Calculated properties

Formula	Symmetry	Case	Functional	Cell spin magnetic moment [Bohr magnetons]	Maximum atom-resolved spin moment [Bohr magnetons]
Ga4BNP4	Cm	neutral P vacancy (site 1 of 4), 30-atom cell	r²SCAN	1	0.174